| Formula | System | Functional | Remark | Spin-state electronic energy gap (quintet minus septet) [eV] |
|---|---|---|---|---|
| gaseous CrCl⁻ | septet, anion of: chromium monochloride | B2GP-PLYP-D3(BJ)//ωB97X-D3(BJ) | the quintet is spin-contaminated, so the true gap may differ much; a ground state's spin is unsure | 0.15 |
| gaseous Cr(PF3) | name: (trifluorophosphine)chromium | ωB97M-V//ωB97X-D3(BJ) | the quintet is spin-contaminated, so the true gap may differ much | 0.24 |
| gaseous MnH | name: manganese monohydride | PBE0-D3(BJ)//ωB97X-D3(BJ) | the quintet is spin-contaminated, so the true gap may differ much; a ground state's spin is unsure | 0.25 |
| gaseous Mo(PH3) | name: (phosphine)molybdenum | ωB97M-V//ωB97X-D3(BJ) | the quintet is spin-contaminated, so the true gap may differ much; a species has a lower, rearranged form | 0.25 |
| gaseous MnF | name: manganese monofluoride | B2GP-PLYP-D3(BJ)//ωB97X-D3(BJ) | the quintet is spin-contaminated, so the true gap may differ much | 0.50 |
| gaseous Mo(Me-amd)⁻ | septet, anion of: (N,N'-dimethylacetamidinato)molybdenum | ωB97M-V//ωB97X-D3(BJ) | a ground state's spin is unsure | 0.09 |
| gaseous Cr(acac)⁻ | septet, anion of: (acetylacetonato)chromium | r²SCAN-D4//ωB97X-D3(BJ) | the quintet is spin-contaminated, so the true gap may differ much | 0.53 |
| gaseous Mo(EtCp)⁻ | septet, anion of: (ethylcyclopentadienyl)molybdenum | PBE0-D3(BJ)//ωB97X-D3(BJ) | the quintet is spin-contaminated, so the true gap may differ much | 0.62 |
| gaseous Mn(OAc)2⁻ | septet, anion of: bis(acetato)manganese | r²SCAN-D4//ωB97X-D3(BJ) | a ground state's spin is unsure | 0.25 |
| gaseous MnBr | name: manganese monobromide | PBE0-D3(BJ)//ωB97X-D3(BJ) | the quintet is spin-contaminated, so the true gap may differ much | 0.66 |
| gaseous Mo(O2CH)⁻ | septet, anion of: (formato)molybdenum | B2GP-PLYP-D3(BJ)//ωB97X-D3(BJ) | a ground state's spin is unsure | 0.07 |